| Crystal | Symmetry | Case | Theory | Median mean free path of heat-carrying phonons [nm] | Thermal-conductivity-weighted median phonon group velocity [km/s] | Median phonon lifetime (heat-carrying modes) [ps] |
|---|---|---|---|---|---|---|
| monoclinic iron fluorosulfate | C2/c | evaluated at temperature T = 600 K | r2SCAN+U | 7.4 | 3.0 | 2.2 |